First-principles data

Within RPBE//rev-vdW-DF2, the reaction MoCl4* → MoCl3* + Cl* on Mo(110) precovered with 10.7 CO per nm² (1.12 nm² cell) (remark: it may split as it lands; a ligand has nearly left the adsorbed molecule; the saddle has no imaginary mode on a rigid slab; the reactant is unbound in this method, so this means little) is found to have an activation energy from the adsorbed reactant of 1.92 eV.
CF$_{2}$ adsorption on the bare tetragonal-phase SrTiO$_{3}$(001) slab, SrO termination (not dissociated, surface concentration 0.83E14 cm-2) was studied in r2SCAN+rVV10 (remark: partly dissociated, with a bond stretched by over 18%; the real surface's reconstruction is left out; at best metastable, as a reacted form is lower in r2SCAN+rVV10), where its shortest bond length between an C atom of the adsorbate and an Sr atom of the surface equals 2.73 Å, its shortest bond length between an F atom of the adsorbate and an Sr atom of the surface equals 2.60 Å, its shortest bond length between an C atom of the adsorbate and an O atom of the surface equals 1.31 Å and its maximum adsorption-induced C–F bond length change equals 0.267 Å.